DFT results

[HSEsol] Cs1 N3 in #166: average volume per atom = 26.8 A^3/atom
[DFT (PBEsol)] Al3 Mo4 in #191, using the Nb₄Al₃ cell parameters (remark: doubtful): phonon-limited in-plane resistivity ρab at 300 K = 212.3 μΩ·cm, phonon-limited resistivity along the c axis at 300 K = 93.09 μΩ·cm, dimensionless electron–phonon coupling λel-ph = 2.540, electron MFP at 300 K = 1.255 nm